First-principles data

With r2SCAN, we obtain for Na2TeF6 (space group P312) a hole effective mass (harmonic mean over directions) of 2.950 m_0.
Calculations on Cl$_2$HfSTe (space group Cm) with r2SCAN (remark: doubtful) yield a hole effective mass (harmonic mean over directions) of 0.641 m_0.
With PBEsol, we obtain for Ag$_5$As$_2$NaS$_8$ (space group Pm) a hole effective mass (harmonic mean over directions) of 0.272 m_0, a median of the optical transition energies of 3.798 eV and an enthalpy of mixing ΔH$_{mix}$ from the Pmn21 end members Ag$_3$AsS$_4$ and Na$_3$AsS$_4$ of -3.873 meV/atom.
Calculations on ordered Mg$_{0.25}$Zn$_{0.75}$S$_{0.5}$Se$_{0.5}$ (space group Pm) with WC yield a hole effective mass (harmonic mean over directions) of 0.441 m_0.
With PBEsol, we obtain for O$_6$Si$_2$Zr (space group C2/c) (remark: doubtful) a hole effective mass (harmonic mean over directions) of 2.696 m_0.
Calculations on a sheet of Mg2Ga2S5 (space group P-3m1) (2 layers) with r2SCAN+D3(BJ) yield a hole effective mass (harmonic mean over directions) of 0.609 m_0.
With AM05, we obtain for BaSrPtO3 (space group C2/m) (remark: doubtful: the gap is so narrow that the bands may be inverted) a hole effective mass (harmonic mean over directions) of 1.493 m_0.
Calculations on a nanosheet of FGaS (space group Pnnm) (2 ML) with r2SCAN (remark: doubtful) yield a hole effective mass (harmonic mean over directions) of 3.157 m_0.
With LDA, we obtain for a nanosheet of PtS$_6$SnTi (space group R3) (3 ML) a hole effective mass (harmonic mean over directions) of 3.107 m_0.
Calculations on a nanosheet of zirconium fluoride (space group Ccce) (2 ML) with AM05 (remark: doubtful) yield a hole effective mass (harmonic mean over directions) of 4.499 m_0.
With r2SCAN+D3(BJ), we obtain for a sheet of SnSSe (space group P63mc) (2 layers) a hole effective mass (harmonic mean over directions) of 0.416 m_0.
Calculations on Ga$_2$MgS$_2$Se$_2$ (space group P1) with mBJ yield a hole effective mass (harmonic mean over directions) of 1.241 m_0.
Calculations on Ca5MgTe6 (space group C2/m) with PBEsol yield a hole effective mass (harmonic mean over directions) of 0.302 m_0.
With PBEsol, we obtain for CdAl4Sb2As2Se (space group Pm) a hole effective mass (harmonic mean over directions) of 0.213 m_0, a median of the optical transition energies of 3.851 eV and an enthalpy of mixing ΔH$_{mix}$ from the R3m end members CdAl$_4$As$_4$Se and CdAl$_4$Sb$_4$Se of 20.71 meV/atom.
With LDA, we obtain for a nanosheet of indium monotelluride (space group R-3m) (2 ML) a hole effective mass (harmonic mean over directions) of 1.662 m_0.
With r2SCAN, we obtain for PbSnSSe (space group R3m) a hole effective mass (harmonic mean over directions) of 0.150 m_0.